Compound & Case & Method & Result \\
\hline
gaseous Al(CH3CH(CH2)O)(CH3)2 & - & ωB97M-V//ωB97X-D3(BJ) & spin multiplicity M of the ground electronic state 2 \\
gaseous Ru(chd)(CO)⁻ & anion of: carbonyl(1,3-cyclohexadiene)ruthenium & ωB97M-V//ωB97X-D3(BJ) & spin multiplicity of the lowest electronic state 2 \\